Within ωB97M-V//ωB97X-D3(BJ), the gas-phase dissociative electron attachment e⁻ + BMeBr → BMe + Br⁻ (remark: not checked against measurements) is found to have a thermochemical threshold energy at 0 K of -0.11 eV.

Within optB88-vdW//rev-vdW-DF2, TiCpCl3 adsorbed on N/Ti-terminated TiN(100) (remark: the same calculation in rev-vdW-DF2 missed its lab check) is found to have an adsorption energy (negative if bound) of -2.16 eV and a formation energy (against Ti(s), CH4(g), HCl(g) and H2(g)) of -1.26 eV.

the gas-phase dissociation MeCH=NH⁺ → CH3CHN + H⁺ (parent molecule: ethanimine) was studied in ωB97M-V//ωB97X-D3(BJ) (remark: not checked against measurements), where its dissociation energy at 0 K equals 7.86 eV.

Within PBEsol ΔSCF on r²SCAN+rVV10 geometries, an O atom (bonded to C and Hf; accepting an H bond from O) of intact adsorbed Hf(OMe)4 on amorphous HfO2 with 6.7 OH per nm² (coverage 0.84 per nm²) (remark: its lab check passed, but had no case like this; one small patch, and a learned potential made the glass) is found to have a core-level O 1s binding energy (from the vacuum level of the adsorbate-free surface, calibrated to one measured line) of 536.07 eV and a core-level O 1s binding-energy shift (relative to the substrate's own line) of 1.56 eV.

Zn on Ga's site next to interstitial H in InGaZnO4 in P2/m (Ga and Zn ordered in rows, charge +1, spin 1/2, about C1 symmetry, nucleus: Zn with 4 O at 1.93 to 1.99 Å, 2.48 Å from the atom with the most spin) was studied in DD-PBE0 on HSE06 geometries (remark: the isotropic part lacks core polarization), where its isotropic ⁶⁷Zn hyperfine coupling a equals -22.2 MHz and its axial ⁶⁷Zn hyperfine coupling b (A∥ = a + 2b) equals 2.73 MHz.

Within DD-RSH-CAM, a titanium dopant on a cadmium site in wurtzite cadmium monosulfide in P6_3mc (remark: this method missed its lab check) is found to have a highest stable charge of 2 e and a lowest stable charge of 0.00 e.

A substitutional tantalum impurity in elemental silicon (charge +1, atom: Ta with 7 Si at 2.46 to 3.17 Å, part of the defect) was studied in r²SCAN ΔSCF (remark: such values missed their lab check, which had only other elements; one k-point can split like atoms by about 0.3 eV; the frozen core may make Ta's shifts 10 to 20% too large; less sure, as charge may have moved towards the hole), where its core-level Ta 4f binding-energy shift (relative to interstitial Ta at charge -1) equals 1.99 eV and its final-state (screening) part of the Ta 4f shift (relative to interstitial Ta at charge -1) equals -0.01 eV.

Within DD-RSH-CAM, interstitial arsenic in 1T-hafnium(IV) sulfide (remark: a lower state may be missing; a further charge may be stable; this method missed its lab check) is found to have a lowest stable charge of -1 e.

Within PBEsol ΔSCF on r²SCAN+rVV10 geometries, an Al atom (in AlClHO; bonded to O and Cl, and to 3 O of the surface) of the adsorbed product of the step O-AlCl2* + H2O → O-AlCl(OH)* + HCl (earlier: AlCl3 monomer binds at O-H and loses Cl as HCl) on hydroxylated α-Al2O3(0001), with 15.3 bridging OH per nm² (coverage 0.73 per nm²) (remark: not checked against measurements; the product may have lower forms) is found to have a core-level Al 2p3/2 binding-energy shift (relative to Al bonded to 3 Cl in gaseous AlCl3) of -4.40 eV.

Within ωB97M-V//ωB97X-D3(BJ), the gas-phase dissociative electron attachment e⁻ + Si(nPr)Cl → Si(nPr) + Cl⁻ (remark: not checked against measurements) is found to have a thermochemical threshold energy at 0 K of 1.05 eV.

Within RPBE//PBE0-D3(BJ), the gas-phase reaction Ni(Me-amd)2 → Ni(CH3NC(CH3)NCH2) + HMe-amd (HMe-amd: N,N'-dimethylacetamidine, Me-amd: N,N'-dimethylacetamidinate) (remark: not checked against measurements; a ground state's spin is unsure) is found to have a reaction enthalpy at 298 K of 201.3 kJ/mol.

Within DFT-LDA, perovskite-phase CaTiO3 with Hf occupying 6 of the Ti sites in 8 formula units (single SQS cell clamped at its stress-free shape and volume, P1 space group, pseudocubic setting with a ≤ b ≤ c, one domain, T = 0 K) (remark: not checked against measurements; the cell is polar, so this may be a frozen ferroelectric's response; r2SCAN+rVV10 overestimates undoped CaTiO3's permittivity) is found to have a permittivity between fields of ±1 MV/cm (along a) of 51.9, a polarization induced by 1 MV/cm (along a, in the stiffer sense) of 4.48 μC/cm², an energy density stored at 1 MV/cm (along a, in the stiffer sense) of 2.21 J/cm³, a polarization induced by 1 MV/cm (along a, in the softer sense) of 4.53 μC/cm² and an energy density stored at 1 MV/cm (along a, in the softer sense) of 2.24 J/cm³.

The etch step (*NH)(*O)2SiF + HF(g) + HF(g) → (*O)2SiF2···*NH2 + HF(g) (HF adding across the Si-N back bond, with a second HF as the proton's relay; NH in place of one of the site's O neighbours) on hydroxylated α-cristobalite SiO2(101) with 4.9 single silanols per nm² (1.63 nm² surface cell) was studied in rev-vdW-DF2//r²SCAN+rVV10 (remark: r2SCAN+rVV10 missed its lab check on barriers), where its activation barrier (from the adsorbed state) equals 0.51 eV, its transition-state energy (relative to the separated reactants) equals -0.48 eV and its reverse barrier (from the adsorbed products) equals 0.28 eV.

Within ωB97M(2)//PBE0-D3(BJ), the gas-phase reaction ZrI4 + H2O → ZrI3(OH) + HI (remark: not checked against measurements) is found to have a reaction enthalpy at 298 K of 8.0 kJ/mol.

Within RPBE//rev-vdW-DF2, alpha-titanium(III) bromide (remark: not checked against measurements; has imaginary modes; open d shells are described poorly without a U) is found to have a formation energy (from solid Ti and Br₂ gas) of -1.18 eV per atom.

the gas-phase ligand exchange IrF6 + BCl3 → IrClF5 + BCl2F was studied in ωB97M-V//ωB97X-D3(BJ) (remark: not checked against measurements; strong spin-orbit coupling is left out), where its transition-state enthalpy at 298 K (relative to the separated reactants, quartet path, step 2 of 2) equals 47.8 kJ/mol.

Within rev-vdW-DF2, subsurface interstitial F under the Al-terminated γ-TiAl(110) surface (indices of the four-atom cell, 1.5 F atoms/nm², most stable site 2.15 to 5 Å deep) is found to have a height of F above the clean surface's top atoms of -4.03 Å, a distance from F to the nearest Al of 1.87 Å, a distance from F to the nearest Ti of 2.11 Å and a Bader charge of F of -1.05 e.

Ge on P's site in free-standing monolayer phosphorene was studied in rev-vdW-DF2 (remark: depends on the cell's size; such values missed their lab check), where its transition level above valence band (+1/0) equals -0.24 eV, its transition level below conduction band (+1/0) equals 1.02 eV and its transition level relative to the vacuum level (+1/0) equals -5.40 eV.

Lu-doped layered hexagonal AlN (16.7% of cation sites, layers held flat) (Al40Lu8N48 SQS supercell, one configuration, coherent with wurtzite (0001) at +1% biaxial strain) was studied in DFT (PBEsol) (remark: not checked against measurements), where its energy relative to the wurtzite film equals 273.2 meV per formula unit.

wurtzite GaN alloyed with Ca and Sn at 16.7% and 16.7% of the cation sites, respectively (stress-free, Ga32Ca8Sn8N48 SQS supercell, one configuration) was studied in HSE06 hybrid DFT (remark: not checked against measurements), where its longitudinal sound speed along c at open circuit equals 6.91 km/s.

The reaction GaH2* + F* → Ga vacancy + GaH2F(g) at a top Ga atom (originally bonded to 3 F and 2 O) on β-Ga2O3(010) slab with a fluorinated surface holding 11.6 F per nm² (1.37 nm² surface cell) was studied in rev-vdW-DF2//r²SCAN+rVV10 (remark: not checked against measurements; a state may be metastable; the surface is metastable, as it has a lower form), where its desorption energy of the etch product equals 2.96 eV.

the gas-phase dissociative ionization e⁻ + Ta(NMe2)5 → Ta(NMe2)4 + NMe2⁺ + 2 e⁻ was studied in ωB97M-V//ωB97X-D3(BJ) (remark: not checked against measurements; a ground state's spin is unsure; the ion is taken intact, though it has a lower isomer), where its thermochemical threshold energy at 0 K equals 11.65 eV.

interstitial H in the Si4O5N2/Si(001) interface region (0.5 Å into the Si from interface 2, bonded to 1 N at charge +1, bonded to 1 Si at charge -1) was studied in HSE06 hybrid DFT (remark: one site in one model; a metastable level; this method missed its lab check), where its transition level above valence band of Si (0/-1) equals 0.70 eV, its transition level below conduction band of Si (0/-1) equals 0.42 eV, its transition level above valence band of amorphous Si4O5N2 (0/-1) equals 2.92 eV and its transition level below conduction band of amorphous Si4O5N2 (0/-1) equals 3.09 eV.

Within r²SCAN+rVV10, the reaction MoOCl4 → MoOCl3* + Cl* at a full inhibitor layer of butanethiol (bound by BuSH → C4H9* + S* + ½ H2; 2.7 per nm²) on clean W(110) surface (1.48 nm² supercell) (remark: not checked against measurements; the inhibitors move aside, over an unknown barrier) is found to have a reaction energy (from the separated reactants to the adsorbed products) of -3.05 eV.

C on La's site in hexagonal La2O3 in P-3m1 (charge +3, spin 1, about C1 symmetry, nucleus: La with 7 O at 2.29 to 2.71 Å, 6.38 Å from the atom with the most spin) was studied in DD-PBE0 on HSE06 geometries (remark: a lower, rearranged state exists; not fully relaxed; the isotropic part lacks core polarization), where its isotropic ¹³⁹La hyperfine coupling a equals 3.89 MHz and its axial ¹³⁹La hyperfine coupling b (A∥ = a + 2b) equals 17.6 MHz.

CH3CCH* → CH2CCH* + H* on Mo(111) was studied in rev-vdW-DF2 (remark: this method missed its lab check), where its activation barrier from the adsorbed reactant equals 0.46 eV and its energy of the transition state relative to the gas-phase reactant equals -2.73 eV.

the gas-phase dissociative electron attachment e⁻ + CoEt(CO)3 → Co(CO)3 + C2H5⁻ was studied in PBE0-D3(BJ)//ωB97X-D3(BJ) (remark: not checked against measurements; the double hybrid and the other functionals disagree), where its thermochemical threshold energy at 0 K equals 2.03 eV.

Within a collision-limit estimate on CCSD(T)//PBE0-D3(BJ), the gas-phase reaction PdBr → Pd + Br (remark: not checked against measurements) is found to have a log10 of an upper bound on the high-pressure rate constant in s⁻¹ (200 °C) of -11.9, a log10 of an upper bound on the high-pressure rate constant in s⁻¹ (300 °C) of -7.4 and a log10 of an upper bound on the high-pressure rate constant in s⁻¹ (400 °C) of -4.3.

Within HSE06 hybrid DFT, polar orthorhombic (Pca21) HfO2 with Sr on 9.38% of the cation sites and compensating vacancies on 4.69% of the O sites (stress-free, one quasi-random Hf29Sr3O61 cell) (remark: not checked against measurements; the polar phase is strongly distorted) is found to have a mean optical permittivity of 4.24.

the gas-phase reaction SnH2F2 → SnH2F + F was studied in a collision-limit estimate on CCSD(T)//PBE0-D3(BJ) (remark: not checked against measurements), where its log10 of an upper bound on the high-pressure rate constant in s⁻¹ (200 °C) equals -37.2, its log10 of an upper bound on the high-pressure rate constant in s⁻¹ (300 °C) equals -27.7 and its log10 of an upper bound on the high-pressure rate constant in s⁻¹ (400 °C) equals -21.0.

Within PBE0-D3(BJ)//ωB97X-D3(BJ), the gas-phase dissociative ionization e⁻ + SiMe4 → SiMe3 + CH3⁺ + 2 e⁻ (remark: not checked against measurements) is found to have a thermochemical threshold energy at 0 K of 13.78 eV.

the H3O⁺-promoted hydrolysis of the Si–N bond of the Si3N4 model cluster Si(NHSiH3)2(NH2)-NH2 in water (1 M etchant, 3 more waters treated explicitly, associative channel) was studied in B3LYP-D4/C-PCM (remark: this method missed its lab check; the vibrations don't confirm a saddle; ωB97M-V's Si-N barriers are far below those from measured etch rates), where its Gibbs energy rise at 25 °C (between the two points that set ωB97M-V's barrier) equals 29.9 kJ/mol.